We ran r2SCAN on HfSi2 (Cmcm) (C49 structure, axes c < a < b, in tension along [100], other stresses relaxed) (remark: past the first instability in r2SCAN) and found that its transverse strain ε_[010] under an applied tensile strain of 25% is -9.0 %.
When Ni (Fm-3m) (in tension along [111], other stresses relaxed) is calculated with PBEsol (remark: past the first instability in PBEsol), the transverse strain ε_[1-10] under an applied tensile strain of 15% is -2.2 %, the transverse strain ε_[1-10] under an applied tensile strain of 17.5% is -2.4 %, the transverse strain ε_[1-10] under an applied tensile strain of 20% is -2.7 %, the transverse strain ε_[1-10] under an applied tensile strain of 22.5% is -2.8 %, the transverse strain ε_[1-10] under an applied tensile strain of 25% is -3.0 % and the transverse strain ε_[1-10] under an applied tensile strain of 27.5% is -3.2 %.
When a periodically ordered alloy containing 1 S_W per 16 W lattice sites in tungsten (#229) (neutral W15S cell of symmetry P4mm, in tension along [100], other stresses relaxed) is calculated with r2SCAN (remark: the cell distorts with no load, and only one orientation of that was followed), the transverse strain ε_[010] under an applied tensile strain of 11.2% is -3.0 %, the transverse strain ε_[010] under an applied tensile strain of 12.5% is -3.4 %, the transverse strain ε_[010] under an applied tensile strain of 15% is -4.2 %, the transverse strain ε_[010] under an applied tensile strain of 17.5% is -4.9 % and the transverse strain ε_[010] under an applied tensile strain of 20% is -5.7 %.
When PtAl2 (Fm-3m) (fluorite-type structure, in tension along [110], other stresses relaxed) is calculated with r2SCAN (remark: past the first instability in r2SCAN), the lateral strain normal to both the tensile axis and [001] at 17.5% elongation is -3.3 %.
We ran r2SCAN on a periodically ordered alloy containing 1 Ti_Cu per 16 Cu lattice sites in copper (#225) (neutral Cu15Ti cell of symmetry Im-3m, in tension along [110], other stresses relaxed) and found that its lateral strain normal to both the tensile axis and [001] at 1% elongation is 0.2 %, its lateral strain normal to both the tensile axis and [001] at 2.5% elongation is 0.5 %, its lateral strain normal to both the tensile axis and [001] at 5% elongation is 1.1 %, its lateral strain normal to both the tensile axis and [001] at 6.2% elongation is 1.7 %, its lateral strain normal to both the tensile axis and [001] at 7.5% elongation is 2.3 % and its lateral strain normal to both the tensile axis and [001] at 10% elongation is 4.6 %.
We ran r2SCAN on silica (#136) (rutile-type structure, in tension along [001], other stresses relaxed) (remark: past the first instability in r2SCAN) and found that its transverse strain ε_[100] under an applied tensile strain of 17.5% is -4.0 %, its transverse strain ε_[100] under an applied tensile strain of 20% is -4.4 %, its transverse strain ε_[100] under an applied tensile strain of 22.5% is -4.8 %, its transverse strain ε_[100] under an applied tensile strain of 25% is -5.0 %, its transverse strain ε_[100] under an applied tensile strain of 27.5% is -5.3 % and its transverse strain ε_[100] under an applied tensile strain of 30% is -5.5 %.